When tetragonal B2 Ge1 Nb1 Ta4 [I4/mcm, No. 140] is calculated with r2SCAN, the R(450 nm) is 48 %, the R(550 nm) is 49 %, the R(633 nm) is 53 % and the R(650 nm) is 53 %.